Calculated properties

## Te2Tl [I4/mmm]
r²SCAN results
magnetic moment: 0.00 μ_B/atom

## ClLaO5Te2 [P-1]
r2SCAN+rVV10 results
energy relative to the most stable decomposition products: -10 meV/atom